Simulation summary

formula & case & method & remark & result \\
\hline
CHNH* → CH* + NH* on Al-terminated Ni$_2$Al$_3$(10$\bar{1}$1) & - & r2SCAN+rVV10//rev-vdW-DF2 & not checked against measurements & surface reaction energy ΔE, each adsorbate in its own cell -1.51 eV \\
Si$_{40}$O$_{40}$N$_{18}$C$_{10}$H$_{14}$ model of amorphous SiOCN with 11 at.% hydrogen & reaction Si-C + HBr → Si-Br + H-C of one molecule with one Si-C bond, scission of a representative 1.84 Å bond, with 1 O and 3 C around the attacked silicon and 2 H and 2 Si around the leaving carbon, whose other bonds lie 105°, 109° and 114° from it & r2SCAN on r2SCAN+rVV10 geometries & the same calculation in r2SCAN+rVV10 missed its lab check on reaction energies; the glass is a bond-switching model & reaction energy ΔE referenced to the isolated molecule and the bare glass, negative if favorable 1.15 eV \\
reaction Mo(cyclo[CCHCHCHCH])* → Mo* + cyclo[CCHCHCHCH]* on Mo/Si-terminated tetragonal MoSi2(110) & - & RPBE//rev-vdW-DF2 & this method puts whole depositions too far uphill & surface reaction energy ΔE, each adsorbate in its own cell 1.66 eV \\
step Si$_2$H$_6$* + Br* → SiH$_3$SiH$_2$* + HBr* on Si-terminated NbSi$_2$(10$\bar{1}$2) at a pre-existing Br coverage of 6.5 per nm² & 1.53 nm² of surface per periodic cell & r2SCAN+rVV10//rev-vdW-DF2 & not checked against measurements; the surface itself rearranges; an adsorbed state may be short-lived; the layer rearranges into a higher form than its reference, and a lower one may exist & surface reaction energy ΔE, each adsorbate in its own cell 0.27 eV \\
CH$_3$N(CH$_3$)CHCH$_2$* → N(CH$_3$)$_2$* + CH$_2$CH* on Al-terminated NiAl(100) & - & optB88-vdW//rev-vdW-DF2 & not checked against measurements & surface reaction energy ΔE, each adsorbate in its own cell -0.46 eV \\
reaction SiCH3* → CH3* + Si* on Ni-terminated δ-Ni2Si(100) (axes b < a < c) precovered with 2.9 PF3 per nm² & simulation cell of 1.05 nm² in the surface plane & rev-vdW-DF2 & not checked against measurements & surface reaction energy ΔE, each adsorbate in its own cell 0.37 eV \\
the reaction Si2H6* → 2 SiH3* on Co/Si-terminated CoSi(100) precovered with 1.9 (EtCp) per nm² & 1.56 nm² cell & r2SCAN+rVV10//rev-vdW-DF2 & not checked against measurements; it may split as it lands; the slab's lower magnetic state isn't used & surface reaction energy ΔE, each adsorbate in its own cell -0.52 eV \\
bare Si0.5Ge0.5(100), with buckled dimers (p(2×2)) & etch step F2(g) → F (on 1 Ge) + F (on 1 Si) (F2 breaking its F-F bond), 1.22 nm² cell & r2SCAN+rVV10 & not checked against measurements; one random arrangement of the alloy & product energy minus the sum of the isolated reactant energies -8.33 eV \\
surface CH$_3$CCCCH$_2$ splitting into CH$_3$CC and CH$_2$C, all adsorbed, on Al/Rh-terminated RhAl(110) precovered with 4.9 AlCl per nm² & 1.01 nm² of surface per periodic cell & optB88-vdW//rev-vdW-DF2 & not checked against measurements; an adsorbed state may be short-lived & surface reaction energy ΔE, each adsorbate in its own cell 0.01 eV \\
hydrogen-passivated Si(100)-2×1 surface with one hydrogen atom on each dimer atom & etch step (*Si)2(*SiH)SnH + H(g) → (*Si)2SnH2 + *SiH• (H• breaking the Sn-Si dimer bond, from the Sn side; Sn in place of the reacting Si atom), computational cell spanning 1.18 nm² in the surface plane & HSE06-D3(BJ)//r2SCAN+rVV10 & not checked against measurements & product energy minus the sum of the isolated reactant energies -0.93 eV \\
CCHCHCHCCHCHC(ads) → CCHCHCCCHCHC(ads) + H(ads) on the Pt(111) surface & - & rev-vdW-DF2 & not checked against measurements & surface reaction energy ΔE, each adsorbate in its own cell 0.01 eV \\
unpassivated GaSb(110) surface & etch step SF4(g) → F (on 1 Ga) + SF3 (on 1 Sb) (SF4 breaking its S-F bond), computational cell spanning 1.58 nm² in the surface plane & rev-vdW-DF2//r2SCAN+rVV10 & not checked against measurements & product energy minus the sum of the isolated reactant energies -0.73 eV \\
HCHO(ads) → CH$_2$(ads) + O(ads) on HfSi(210) (Si termination, b < c < a setting) & - & RPBE//rev-vdW-DF2 & not checked against measurements & surface reaction energy ΔE, each adsorbate in its own cell -1.39 eV \\
AlN(10$\bar{1}$0) surface with one NH$_2$ on every surface Al atom and one H on every surface N atom & etch step *Al + *NH2 + HCl(g) + H2O(g) → *Al-Cl + H2O(g) + NH3(g) (HCl turning NH2 into NH3, with H2O as the proton's relay), computational cell spanning 0.93 nm² in the surface plane & HSE06-D3(BJ)//r2SCAN+rVV10 & not checked against measurements & ΔE (separated reactants → separated products) -1.00 eV; overall reaction energy at the best site identified (reactants and products both separated) -1.09 eV; energy of the adsorbed products relative to the separated reactants -1.89 eV; total desorption energy of the two gaseous products 0.90 eV \\
the reaction PF2O* → PFO* + F* on Rh(100) & - & r2SCAN+rVV10//rev-vdW-DF2 & not checked against measurements & surface reaction energy ΔE, each adsorbate in its own cell 0.01 eV \\
Si$_2$H$_6$* → SiH$_3$SiH$_2$* + H* on Ni/Si-terminated NiSi(111) with 1.7 preadsorbed CH$_2$CHCH$_2$ per nm² & 1.16 nm² of surface per periodic cell & RPBE//rev-vdW-DF2 & not checked against measurements; an adsorbed state may be short-lived; it may split as it lands & surface reaction energy ΔE, each adsorbate in its own cell -1.16 eV \\